When the (001) TaNTe surface (P4/nmm) is calculated with r2SCAN, the surface energy is 0.0 J/m2.
We ran r2SCAN on Pt4AgAu (Cm) (remark: the magnetic order is undecided) and found that its largest atomic moment is 0.19 μB, its magnetisation is 0.06 T, its size of the spin polarisation at Fermi level is 10 % and its lead of parallel spins over the best other order is 0.0 meV per magnetic atom.
We ran r2SCAN+rVV10 on ReCu₂Cl₆ (P1̄) and found that its net magnetic moment is 0.0 μB/atom.
When AuFeB (Cmcm) is calculated with r2SCAN, the largest atomic moment is 2.25 μB, the magnetisation is 0.00 T, the size of the spin polarisation at Fermi level is 0.00 % and the lead of parallel spins over the best other order is -68 meV per magnetic atom.
We ran r2SCAN on the (101̄1) HgPt₄La surface (P6₃mc) and found that its surface energy is 1.3 J/m2.
When WHfSe₄Cl₂ (C2) is calculated with DD-RSH-CAM with spin-orbit coupling, the computed band gap is 1.3 eV.
We ran PBEsol on WTiN₃ (Cmcm) and found that its volume is 10 Å³/atom.
We ran r2SCAN on clinoferrosilite (FeSiO₃) and found that its formation energy is -2.3 eV/atom. Measurements on it find a formation enthalpy of -1195.1 kJ/mol, or -2.4772 eV/atom (clinoferrosilite, 298.15 K).
When TaAlN₂ (P3m1) is calculated with r2SCAN, the bulk modulus is 266 GPa.
When Co3S4 (Fd-3m) is calculated with r2SCAN, the computed band gap is 0.5 eV.
We ran r2SCAN+rVV10 on the (022̄1) Bi₃B₄Br₅ surface (R3) (remark: perhaps lowered by a distortion) and found that its surface energy is 0.3 J/m2.
We ran PBEsol on Ni₂MgLi₂ (R3̄m) and found that its shear modulus is 24 GPa and its Young's modulus is 65 GPa.